| Formula | Symmetry | System | Method | Calculated electronic band gap [eV] | observed |
|---|---|---|---|---|---|
| Sc2Cu2Sn(100) surface | P4/mbm | 7.1 Å thick | HSE06 | 0.00 | - |
| PdAgSn4 | P4/mmm | - | HSE06 | 0.00 | - |
| Rh3Cu7 | C2/m | - | SG4 | 0.00 | - |
| BaSr3Au2O | Immm | - | r2SCAN | 0.00 | - |
| ZrTiPd2Cu2Al2 | P-4m2 | - | PBEsol | 0.00 | - |
| Ba3Ag2Zn4 | C2/m | - | PBEsol | 0.00 | - |
| Ti3Ni5 | P4/mmm | (110) surface, 8.7 Å film | HSE06 | 0.00 | - |
| Rh8Al | I4/mmm | (110) surface, 5.7 Å film | HSE06 | 0.00 | - |
| Al2Se3 | Cmc21 | - | DD-r2SCANH | 3.24 | Al2Se3 (defect wurtzite, P63mc): band gap = 3.1 eV (300 K) |
| Pt3Au(110) surface | Pmmm | 11.4 Å thick | AM05 | 0.00 | - |
| Pb2CdSnTe4 | P4/mmm | - | HSE06 | 0.00 | - |
| VZn8 | I4/mmm | - | HSE06 | 0.00 | - |